Calculated properties

With HSE06, we obtain for the complex formed by Mg on the Ga site and a F interstitial defect in wurtzite gallium mononitride (charge -1, spin 1/2, about Cs symmetry, nucleus: F with 1 Mg at 1.85 Å, part of the defect, 2.18 Å from the atom with the most spin) a spin density integrated over the atom's Voronoi cell of 0.075 electrons, a s contribution to the site's PAW-sphere spin magnetisation of 0.003 electrons and a p-orbital spin population in the atom's PAW sphere of 0.068 electrons.

With r2SCAN, we obtain for Bi diffusion via vacancies in NbN (niobium(III) nitride) (space group P-6m2, no. 187) (on the N sublattice, in a pair with one N vacancy) a Q_Bader(Bi), lowest-energy state of -0.69 e, a magnetic moment of the bismuth atom in the minimum-energy configuration of 0 μ_B, a relaxation volume in the lowest-energy state of 25.1 Å^3, a minimum Bi-Nb distance in the ground state of 2.49 Å and a minimum Bi-N distance in the ground state of 3.02 Å.

Calculations on the reaction Mo((CH3)3CN)2(N(CH3)2)2* → Mo((CH3)3CN)2(CH3NCH2)(N(CH3)2)* + H* on Mo(321) precovered with 7.8 O per nm² (1.67 nm² cell) with RPBE//rev-vdW-DF2 (remark: the layer rearranges into a higher form than its reference, and a lower one may exist; it may split as it lands; the reactant is unbound in this method, so this means little) yield an activation barrier relative to the adsorbed reactant of 0.96 eV.

Calculations on outward F diffusion at CoSi2(110) (Co/Si termination) (F coverage 1.2 nm⁻², lowest-energy subsurface site (depth ≤ 2.15 Å) → lowest-energy adsorption site) with rev-vdW-DF2 + harmonic transition-state theory (remark: not checked against measurements) yield a log₁₀ k (T = 200 °C, k in s⁻¹) of 10.3, a log₁₀ k (T = 300 °C, k in s⁻¹) of 10.8 and a log₁₀ k (T = 400 °C, k in s⁻¹) of 11.1.